Simulation summary

| formula | space group | system | method | result | experiment |
|---|---|---|---|---|---|
| 21H-SiC | - | +3% (0001) biaxial strain | r2SCAN+D3(BJ) | calculated min. direct gap 3.066 eV | unstrained SiC (cubic, F-43m): smallest direct gap 6.0 eV (300 K) |
| ZnHgSSe | P3m1 | -3% (10$\bar{1}$0) biaxial strain | M11 | calculated min. direct gap 5.573 eV | - |
| Sr$_{5}$BiPO$_{2}$ | Cm | - | PBEsol | calculated min. direct gap 1.099 eV | - |
| M-type LuTaO$_{4}$ | C2/c | -1% (100) biaxial strain | HSE06 | calculated min. direct gap 5.771 eV; directionally averaged hole effective mass (harmonic mean) 1.783 m_e; energy relative to the unstrained structure 2.820 meV/atom; direction-averaged in-plane stress σ$_{ip}$ (positive for tension) -3.633 GPa | - |
| C6H7N3OS | P21/c | at 2 GPa | DD-r2SCANH | calculated min. direct gap 4.354 eV | - |
| C$_{8}$H$_{7}$ClO$_{2}$Ru | P$\bar{1}$ | - | DD-RSH-CAM+SOC | calculated min. direct gap 6.195 eV | - |
| Rb$_{2}$MgIBr$_{3}$ | Immm | 3 GPa | M05-2X | calculated min. direct gap 7.723 eV | - |
| C$_{14}$H$_{8}$O$_{2}$ | P2$_{1}$/c | 1.5 GPa | r2SCAN0 | calculated min. direct gap 4.236 eV | - |
| Ca$_{2}$Sr$_{2}$SiGe | P$\bar{4}$m2 | - | SCAN | calculated min. direct gap 0.632 eV | - |
| stannite-type Cu$_{2}$HgGeS$_{4}$ | - | -3% (110) biaxial strain, out-of-plane dimension fixed | HSE06 | calculated min. direct gap 1.263 eV; energy relative to the unstrained structure 20.28 meV/atom; direction-averaged in-plane stress σ$_{ip}$ (positive for tension) -5.731 GPa | unstrained Cu2HgGeS4 (high-temperature orthorhombic, Pmn21): band gap 1.6 eV |
| Si$_{3}$Ge$_{5}$ | R3m | +1.5% (0001) biaxial strain | LDA | calculated min. direct gap 0.190 eV | - |
| anti-ReO3 Cu$_{3}$N | - | - | GW (G0W0 from r2SCAN) | calculated min. direct gap 0.739 eV | Cu3N (Pm-3m): smallest direct gap 2.15 eV (film, direct, activated reactive evaporation) |